DFT results

compound  case  functional  remark  result
1,3-CHD/Ru(10$\bar{1}$5)  chd: 1,3-cyclohexadiene  rev-vdW-DF2  -  ΔE$_{ZPE}$,ads -0.02 eV; Bader charge on the adsorbate (net) -0.26 e; adsorbate-induced work function change, one adsorbate per 1.35 nm² -0.50 eV; highest harmonic wavenumber of the adsorbate 3063 cm^-1
HN(CH3)2 adsorbed on Si-terminated tetragonal MoSi2(112)  -  rev-vdW-DF2  -  ΔE$_{ZPE}$,ads 0.08 eV; Bader charge on the adsorbate (net) -0.01 e; adsorbate-induced work function change, one adsorbate per 1.24 nm² -1.09 eV; highest harmonic wavenumber of the adsorbate 3307 cm^-1
cyclo[CH2CH2CH2CHCH] adsorbed on Si-terminated C49-TiSi2(021) (axes a < c < b)  -  rev-vdW-DF2  -  ΔE$_{ZPE}$,ads 0.03 eV; Bader charge on the adsorbate (net) -1.15 e; adsorbate-induced work function change, one adsorbate per 1.36 nm² -0.55 eV; highest harmonic wavenumber of the adsorbate 2995 cm^-1
TaF$_3$* on Al-terminated Al$_3$Ta(110)  -  rev-vdW-DF2  -  ΔE$_{ZPE}$,ads 0.01 eV; Bader charge on the adsorbate (net) -1.71 e; adsorbate-induced work function change, one adsorbate per 1.4 nm² 0.16 eV; highest harmonic wavenumber of the adsorbate 460 cm^-1
CH3CH2CH2CH3 adsorbed on Al/Ni-terminated NiAl(110)  -  rev-vdW-DF2  -  ΔE$_{ZPE}$,ads 0 eV; Bader charge on the adsorbate (net) -0.07 e; adsorbate-induced work function change, one adsorbate per 0.94 nm² -0.18 eV; highest harmonic wavenumber of the adsorbate 2997 cm^-1
CH3CH(CH3)NCH2 adsorbed on Si-terminated CoSi2(111)  -  rev-vdW-DF2  -  ΔE$_{ZPE}$,ads 0.05 eV; Bader charge on the adsorbate (net) -1.15 e; adsorbate-induced work function change, one adsorbate per 1.12 nm² -0.82 eV; highest harmonic wavenumber of the adsorbate 3017 cm^-1
SiCl3N(CH3)2 adsorbed on Si-terminated IrSi(011) (axes b < a < c)  -  rev-vdW-DF2  -  ΔE$_{ZPE}$,ads 0.04 eV; Bader charge on the adsorbate (net) -0.01 e; adsorbate-induced work function change, one adsorbate per 1.57 nm² -0.74 eV; highest harmonic wavenumber of the adsorbate 3040 cm^-1
NO adsorbed on Mo(321)  -  rev-vdW-DF2  some starts fell apart, so it may be short-lived  ΔE$_{ZPE}$,ads 0.04 eV; Bader charge on the adsorbate (net) -1.29 e; adsorbate-induced work function change, one adsorbate per 1.11 nm² 0.34 eV; highest harmonic wavenumber of the adsorbate 861 cm^-1
Zn(C2H5)(hfac) adsorbed on Rh(111)  hfac: hexafluoroacetylacetonate  rev-vdW-DF2  -  ΔE$_{ZPE}$,ads -0.08 eV; Bader charge on the adsorbate (net) -0.66 e; adsorbate-induced work function change, one adsorbate per 1.57 nm² -0.04 eV; highest harmonic wavenumber of the adsorbate 3053 cm^-1
adsorbed HF on Ni/Si-terminated NiSi(111)  -  rev-vdW-DF2  -  ΔE$_{ZPE}$,ads 0.03 eV; Bader charge on the adsorbate (net) -0.08 e; adsorbate-induced work function change, one adsorbate per 1.16 nm² 0.35 eV; highest harmonic wavenumber of the adsorbate 3525 cm^-1
SiHCl3 adsorbed on Co/Si-terminated CoSi(100)  -  rev-vdW-DF2  a pose with a barely broken bond is lower; some starts fell apart, so it may be short-lived  ΔE$_{ZPE}$,ads -0.01 eV; Bader charge on the adsorbate (net) -0.56 e; adsorbate-induced work function change, one adsorbate per 1.17 nm² 0.49 eV; highest harmonic wavenumber of the adsorbate 2175 cm^-1
CO2 adsorbed on N-terminated ε-TaN(10-11)  -  rev-vdW-DF2  -  ΔE$_{ZPE}$,ads -0.02 eV; Bader charge on the adsorbate (net) -1.65 e; adsorbate-induced work function change, one adsorbate per 1.12 nm² 0.44 eV; highest harmonic wavenumber of the adsorbate 1209 cm^-1